Simulation summary

Task: estimate the rev-vdW-DF2//r2SCAN+rVV10 result for the reaction La* + HfCl4(g) → [1 Hf in La's place, with 1 Cl adsorbed]* + LaCl3(g) at a top La atom (originally bonded to 6 O) on bare h-La₂O₃(0001) slab (1.20 nm² cell) (remark: not checked against measurements).
Answer: reaction energy of the conversion -0.45 eV